First-principles data

r²SCAN+rVV10 run on GeN₈P₄Sn (Pc), (021) surface plane (remark: perhaps lowered by a distortion) finished: surface energy σ = 1.4 J m⁻²
DFT-PBEsol run on Pd5PtSb2 (Pbam) finished: crystallographic density Dx = 12.63 g/cm3, energy relative to competing phases = 61 meV per atom, total DOS at the Fermi energy = 0.80 per eV per atom
r²SCAN+rVV10 run on Mg3VS4 (P-3m1), gap: HSE06, wavelength: 589, thickness: 500 finished: computed Kane energy parameter of the lowest vertical band-to-band transition = 0.16 eV
DFT-r2SCAN run on Hf3AlBiN2 (P2/m) finished: formation energy = -1.1 eV/atom
DFT-HSE06 run on O₉Rb₂Si₃Ti (P6₃/m) finished: computed direct band gap = 5.12 eV, crystallographic density Dx = 3.57 g/cm3, energy relative to competing phases = -27 meV per atom
r²SCAN+U run on Cu₃O₄V (I4̄2m) finished: V/N = 11 Å³/atom
r²SCAN+D4 run on As₄S₂₉ (P1) finished: formation energy = 0.0 eV/atom
DFT-HSE06 run on In₄Mg₃Se₉ (C2) finished: computed E_gap = 2.2 eV